Simulation summary

* baddeleyite-type hafnium dioxide, tungsten–barium defect pair (W_Hf–Ba_Hf), charge +1, spin 1/2, about C1 symmetry, nucleus: Ba with 8 O at 2.41 to 3.27 Å, part of the defect, 4.43 Å from the atom with the most spin: HSE06 (remark: a lower, rearranged state exists; the isotropic part lacks core polarization) principal ¹³⁷Ba hyperfine value (smallest in size) 53.7 MHz, principal ¹³⁷Ba hyperfine value (middle in size) 54.1 MHz, principal ¹³⁷Ba hyperfine value (largest in size) 132 MHz